PET-OMAD-S (machine-learned potential) gives Hf2TiS3 (space group P-62c) a formation energy per atom of -1.6 eV per atom.
PBE0-1/3 predicts that monoclinic Rb₂TeSOF₄ (space group Cm) has a calculated band gap E_g of 5.0 eV.
TM predicts that InAlMo2O8 (space group P-3m1) has a formation energy per atom of -2.0 eV per atom.
MACE-MPA-0 (machine-learned potential) gives rhombohedral Mg₂Pb₂SnS₅ (space group R3m) (-2.4% uniaxial strain along [0001]) a wavenumber of the lowest-lying optical phonon at the Brillouin zone centre (negative if imaginary) of 30.43 cm-1.
PET-OMat-S (machine-learned potential) predicts that NiCu2Ag (space group P2/m) has a speed of sound (shear waves, polycrystal) of 2.277 km/s and a Debye temperature from elastic wave velocities of 323.6 K.
DFT-LDA gives cubic NbPt₃ (space group Pm-3m) (on the lattice of NbIr3) a density of states within about 0.2 eV of the Fermi energy of 1.224 states/eV per atom and an average v_F of 2.808 10⁵ m/s.
AFQMC predicts that zinc-blende CdS has a bulk elastic modulus of 62 GPa. In the lab, CdS (P63mc) shows a bulk modulus of 62 GPa.
HSE06 hybrid DFT gives rhombohedral Mg₆SeTe₅ (space group R3) (+3% biaxial strain in the (10-10) plane, other dimensions held) an average nearest-neighbour interatomic distance of 2.761 Å, a minimum first-shell coordination distance d_min of Te of 2.817 Å and a maximum first-shell bond length around tellurium of 2.878 Å.
r2SCAN meta-GGA gives rhombohedral ordered Ba₀.₅Ca₀.₅S (space group R-3m) a calculated density of 3.599 g/cm3, an average nearest-neighbour interatomic distance of 2.980 Å, an a-axis lattice constant of 4.275 Å, a c lattice constant of 21.13 Å and a ⟨d_NN⟩ (Ba site, 6-fold coordination) of 3.147 Å.
PET-OMat-S (machine-learned potential) predicts that cubic Cu₂Sn (space group Fm-3m) (remark: without LO-TO splitting) has a highest phonon wavenumber at q = 0 (without LO–TO splitting) of 185 cm-1.
PET-MAD-S 1.6 (machine-learned potential) predicts that BAl5N4P2 (space group P3m1) has a wavenumber of the lowest-lying optical phonon at the Brillouin zone centre (negative if imaginary) of 85.95 cm-1.
PBEsol+SOC predicts that tetragonal IrCo₂Al₂Ga (space group I4/mmm) has a calculated band gap E_g of 0.0 eV.
HSE06 hybrid DFT predicts that hexagonal MoRh (space group P-6m2) (remark: without LO-TO splitting) has a highest phonon wavenumber at q = 0 (without LO–TO splitting) of 180 cm-1.
r2SCAN meta-GGA gives orthorhombic CsH₂I (space group Pmmn) an a-axis lattice constant of 5.500 Å, a lattice parameter b of 5.694 Å, a c lattice constant of 8.097 Å, a calculated density of 3.429 g/cm3, an average nearest-neighbour interatomic distance of 1.979 Å and a minimum first-shell coordination distance d_min of Cs of 3.295 Å.
DFT (PBEsol) gives tetragonal LiBa₂SbO (space group P4/mmm) a bulk elastic modulus of 45 GPa.
DFT-LDA gives tetragonal MgC₂ (space group P4₂/mnm) (-0.5% biaxial strain in the (001) plane) a strain energy per atom of 0.625 meV per atom and an avg. in-plane stress (+ = tension) of -1.315 GPa.
HSE06 hybrid DFT gives TaVPt2Al2 (space group P-4m2) an ω_max(Γ) of the simulation cell of 356.3 cm-1 and a mixing energy relative to TaPtAl and VPtAl in the F-43m structure of 16.92 meV per atom.
PET-OMat-S (machine-learned potential) gives tetragonal ordered Cd₀.₂Hg₀.₄Zn₀.₄Se (space group I-4m2) (+2% biaxial strain in the (001) plane) a cell volume per atom of 28 Å3/atom.
DFT-LDA gives trigonal RbKCsRhH₆ (space group P3m1) an average high-frequency dielectric constant of 2.817, a long-wavelength index of refraction (isotropic average) of 1.679 and an optical birefringence (extraordinary minus ordinary) of 0.026.
DFT (PBEsol) predicts that cubic Cs₂NaZnF₆ (space group Fm-3m) (at 4 GPa) (remark: without LO-TO splitting) has a highest phonon wavenumber at q = 0 (without LO–TO splitting) of 427 cm-1.
DFT (PBEsol) predicts that orthorhombic AgTlTe (space group Pnma) has a bulk elastic modulus of 46 GPa.
r2SCAN+SOC predicts that YZrCu2 (space group Amm2) (on the lattice of YZrPd2) has a density of states within about 0.2 eV of the Fermi energy of 0.933 states/eV per atom and an average v_F of 2.227 10⁵ m/s.
r2SCAN meta-GGA predicts that trigonal In₃Al₃P₂As₄ (space group P3m1) has a formation energy per atom of -0.5 eV per atom.
MACE-MPA-0 (machine-learned potential) gives orthorhombic TaPt₂ (space group Cmcm) (+1.5% uniaxial strain along [100], other dimensions held) a wavenumber of the lowest-lying optical phonon at the Brillouin zone centre (negative if imaginary) of 48.90 cm-1.